Computed values

formula	space group	case	theory	remark	result
Co5Te6	-	(10-11)-oriented slab, about 11 Å thick, with S for the outermost Te	HSE	-	work function Φ 5.1 eV
Se3Ta	P2_1/m, monoclinic	point defect Mg_{Ta} (site 2 of 2), 1 in 8	rVV10	-	ΔE_sub 1.4 eV
Au2Sn3	R-3c	Cd substituting for Au, 1 in 12	HSE	-	ΔE_sub 0.8 eV
MgMn2O8	P-3m1, trigonal	isolated sheet, 3 layers	r2SCAN+rVV10	doubtful	CBM effective mass 3.72 m₀
RhPd2In4	I4/mmm	neutral Pd-on-Rh antisite, 28-atom cell, from the pure elements	PET-OMat-S (machine-learned potential)	-	formation enthalpy -0.1 eV
FeNb5	Cmmm, orthorhombic	-	MACE-MPA-0 (machine-learned potential)	-	min. optical phonon freq. at Γ (imag. as negative) 119.8 cm⁻¹
(100) FeGeHf surface	I4/mmm, tetragonal	3.7 Å film	mBEEF	-	total magnetic moment per atom 0.5 μB per atom
BaBi2Mn2	I4/mmm, tetragonal	point defect Se_{Bi}, 1 in 10	r²SCAN	not the ground state	DOS within ~0.4 eV of E_F 0.481 states/eV per atom; spin polarization P close to the Fermi level -43.90 %; net spin magnetization integrated over the cell 46.94 Bohr magnetons; largest single-site spin moment (m_max) 4.522 Bohr magnetons
Mg4SeSnTe4	Cm, monoclinic	-	vdW-DF2	doubtful: it includes the strain energy of another functional's geometry	E_f -0.9 eV/atom
CaH2N2Sr3	R-3m, rhombohedral	-	HSE	-	atomic volume 19 Å3/atom
(010) double perovskite MnNiO6Sc2 surface	-	8.0 Å film	r2SCAN+rVV10	not the ground state	CBM depth below vacuum 4.6 eV
Mo3S6Se2Ta	P-6m2, hexagonal	point defect As_{S} (site 3 of 3), 1 in 18	GFN1-xTB (tight binding)	doubtful: it relaxed to a cell whose proportions differ from the given one's by over 8%	DOS within ~0.4 eV of E_F 0.448 states/eV per atom
Ag3Al4GaLa2	P-4m2, tetragonal	-	r2SCAN+SOC	-	DOS within ~0.4 eV of E_F 0.434 states/eV per atom
Ge4SSe2Te	Pm, monoclinic	isolated sheet, 3 layers	OFR2	doubtful	CBM depth below vacuum 3.5 eV
As4GaIn4N	I4/m, tetragonal	-	PET-MAD-S 1.6 (machine-learned potential)	-	Voigt–Reuss–Hill shear modulus 42.69 GPa; polycrystalline Young's modulus (Hill) 106.6 GPa; elastic stiffness coefficient c11 125.8 GPa; elastic stiffness coefficient c12 45.34 GPa; elastic stiffness coefficient c13 36.32 GPa; elastic stiffness coefficient c33 149.2 GPa
CoIr	R-3m, rhombohedral	-	PET-OMat-S (machine-learned potential)	-	E_f 0.1 eV/atom
Cu2RhZn5	C2/m, monoclinic	point defect Rh_{Zn} (q = 0) (next to 4 Cu, 2 Rh and 6 Zn), 32-atom cell, from the pure elements	DFT-LDA	doubtful: it includes the strain energy of another functional's geometry	formation enthalpy 0.1 eV
BeHgZn2Te4	I-4	neutral Li interstitial, 32-atom cell, from the pure elements	r²SCAN	-	formation enthalpy 0.2 eV
Hg3S4Se2Zn3	Pmm2, orthorhombic	-	GW (G0W0 from r2SCAN)	-	theoretical width of the largest electronic gap close to E_F 0.800 eV; theoretical ε(lowest unoccupied) − ε(highest occupied) 0.800 eV
(100) Al2CaCu2 surface	P4/nmm, tetragonal	6.2 Å film	PET-OMAD-S (machine-learned potential)	-	specific surface energy 1.1 J/m^2
thortveitite-type In2Ge2O7	C2/m	Ru substituting for In, 1 in 6	BEEF-vdW	-	net spin magnetization integrated over the cell 1 Bohr magnetons; largest single-site spin moment (m_max) 0.820 Bohr magnetons
Co3Ge3Si	Cm, monoclinic	-	GGA-PBEsol	-	E_f -0.3 eV/atom
C2PSiZr4	P-6m2, hexagonal	-	OFR2	-	DOS within ~0.2 eV of E_F 0.333 states/eV per atom
InNb6S8	P3, trigonal	point defect In_{S} (q = 0) (site 4 of 4), 30-atom cell	r²SCAN	doubtful: a reported test of magnetic order or of stability may not show what is said of it	maximum host-atom displacement 0.844 Å
AlCoGe	P4/nmm, tetragonal	point defect Sn_{Ge}, 1 in 8	r2SCAN+rVV10	-	ΔE_sub 0.6 eV
Ca6InO8	Fm-3m, cubic	point defect v_{Ca} (q = 0), 30-atom cell	GGA-PBEsol	-	DOS within ~0.4 eV of E_F 0.903 states/eV per atom
Cl6HgIr	C2, monoclinic	isolated sheet, 1 layer	rev-vdW-DF2	-	theoretical band-gap energy 0.0 eV
Al2AsP	R3m, rhombohedral	point defect As_{P} (q = 0) (site 4 of 4), 48-atom cell	PBE0	-	theoretical width of the largest electronic gap close to E_F 2.697 eV; theoretical ε(lowest unoccupied) − ε(highest occupied) 2.697 eV
Hf2S5Se3Sn2	Pm, monoclinic	point defect Sb_{S} (site 2 of 5), 1 in 10	HLE16	doubtful: the moment doesn't fit the electron count, so bands are partly filled on this k-mesh	theoretical ε(lowest unoccupied) − ε(highest occupied) 0.000 eV
Au4Ti3	I4/mmm, tetragonal	point defect v_{Au} (q = 0) (14-fold site), 35-atom cell, Au-rich	r²SCAN	-	formation enthalpy 1.9 eV
(001) Pt6SiY2 surface	C2/m, monoclinic	11.7 Å film	r2SCAN+SOC	-	DOS within ~0.2 eV of E_F 0.396 states/eV per atom
SeTeY2	R3m, rhombohedral	point defect P_{Se}, 1 in 7	r²SCAN	-	DOS within ~0.4 eV of E_F 0.277 states/eV per atom